DFT results

We ran WC on the (100) surface of tetragonal LaAgSb2 (space group P4/nmm) (8.8 Å film) (remark: doubtful: it includes the strain energy of another functional's geometry) and found that its surface energy is 0.9 J/m2.

When the (001) surface of clinopyroxene NaScGe2O6 (10.7 Å film) is calculated with HISS, the calculated E_gap is 4.3 eV.

When Be substituting for Si in hexagonal WSi2 (space group P6222) (1 in 18) is calculated with r2SCAN, the calculated energy separation between the highest filled and lowest empty states is 0.000 eV.

We ran PBEsol on S substituting for O (site 2 of 8) in Ga3AlSiO8 (space group Cm) (1 in 16) and found that its calculated largest eigenvalue gap in the neighborhood of the Fermi level is 2.316 eV and its calculated energy separation between the highest filled and lowest empty states is 2.316 eV.

We ran PBEsol+SOC on TmFe2Si2 (space group I4/mmm) and found that its D(E) averaged from about 0.2 eV below to about 0.2 eV above EF is 2.446 states/eV per atom, its highest spin moment of any atom is 1.258 μ_B and its max. abs. orbital moment on a single atom is 2.222 μ_B.

When orthorhombic Lu4CS3 (space group Cmmm) is calculated with PBEsol, the atomic volume is 18 Å^3/atom.

When rhombohedral CsRb2Ag3AsP (space group R3m) is calculated with PET-OMat-S (machine-learned potential), the atomic volume is 32 Å^3/atom.

When monoclinic Cs2WO2F4 (space group C2/m) is calculated with MS0, the calculated E_gap is 2.9 eV.

We ran r2SCAN on a Ga-on-Ge substitution (next to 3 Si and 1 Sn) in monoclinic ordered Sn0.125Ge0.25Si0.625 (space group Pm) (1 in 8) and found that its cell length a is 6.905 Å, its unit cell dimension b is 3.978 Å, its unit-cell parameter c is 6.941 Å, its mean dopant–neighbour distance over the 4 closest atoms is 2.447 Å and its volume change per atom is 0.012 %.

We ran optPBE-vdW on tetragonal RhPt4Al5 (space group P4/m) and found that its D(E) averaged from about 0.2 eV below to about 0.2 eV above EF is 0.347 states/eV per atom.

We ran HISS on Hg substituting for Cd in wurtzite-stannite Cu2CdGeS4 (space group Pmn21) (1 in 4) and found that its calculated largest eigenvalue gap in the neighborhood of the Fermi level is 2.043 eV and its calculated energy separation between the highest filled and lowest empty states is 2.043 eV. Experiment gives undoped Cu2CdGeS4 (orthorhombic, Pmn21) a band gap of 2.05 eV.

When the (100) surface of tetragonal CoAl3 (space group P42/mnm) (6.2 Å film) is calculated with OFR2, the work function φ is 4.3 eV.